Computed values

3C-SiC (F-43m), Ti on C's site by DFT (r2SCAN) → d_min(Ti–C), q = +3 2.05 Å, Ti displacement from the ideal lattice site, charge state +3 1.45 Å, d_min(Ti–C), q = +2 2.09 Å, Ti displacement from the ideal lattice site, charge state +2 1.40 Å, d_min(Ti–C), q = +1 2.08 Å, Ti displacement from the ideal lattice site, charge state +1 1.42 Å